{"formula": "CdAgSeF", "sg": "P4/nmm", "xc": "TM", "density of states within about 0.2 eV of the Fermi level [states/eV per atom]": 0.120}
{"formula": "PbGeAs2", "sg": "I-42d", "xc": "DFT (PBEsol)", "formation energy [eV per atom]": 0.12}
{"formula": "Hf2LaKO6", "sg": "Amm2", "case": "under 2.5 GPa pressure", "xc": "HSE06@PBE", "calculated smallest direct gap [eV]": 5.649}
{"formula": "BaZnCdGa2", "sg": "Imm2", "xc": "hybrid DFT (HSE06)", "lowest optical phonon at the zone centre (negative if imaginary) [cm⁻¹]": 67.99}
{"formula": "SrNbNO2", "sg": "P4/mmm", "xc": "DFT (PBEsol)", "calculated band gap [eV]": 0.00, "measured": "SrNbNO2 (phase not stated): band gap 1.8 eV"}
{"formula": "BeSiAs2", "sg": "Amm2", "xc": "DFT (r2SCAN)", "calculated band gap [eV]": 0.24}
{"formula": "Ga4ZnAs4S", "sg": "R3m", "xc": "DFT (PBEsol)", "formation energy [eV per atom]": -0.39}
{"formula": "ordered Cd0.75Zn0.25Te", "sg": "R3m", "xc": "Stillinger-Weber (force field)", "remark": "without LO-TO splitting", "highest zone-center phonon [cm⁻¹]": 261}
{"formula": "CoNi3Cu2", "sg": "P-3m1", "xc": "r²SCAN+rVV10", "calculated band gap [eV]": 0.00}
{"formula": "HfFe2In", "sg": "P4/mmm", "case": "on the lattice of TiFe2In", "xc": "DFT (r2SCAN)", "remark": "doubtful: it relaxed to a cell whose proportions differ from the given one's by over 8%", "density of states within about 0.2 eV of the Fermi level [states/eV per atom]": 0.833, "mean Fermi velocity [10⁵ m/s]": 2.919, "spin polarisation near the Fermi level [%]": -20.88, "largest spin moment on one atom [μB]": 2.364, "orbital moment of the most magnetic element [μB]": 0.094}
{"formula": "silver dicyanamide (AgC2N3)", "sg": "Cmcm", "xc": "rVV10", "lowest optical phonon at the zone centre (negative if imaginary) [cm⁻¹]": 11.55}
{"formula": "InGa3AsSb3", "sg": "P3m1", "case": "on the lattice of InGa3PSb3", "xc": "DFT (r2SCAN)", "reflectance at 589 nm [%]": 39.03, "refractive index at 589 nm": 4.230, "extinction coefficient at 589 nm": 0.631, "refractive index at 193 nm": 0.998, "extinction coefficient at 193 nm": 2.392}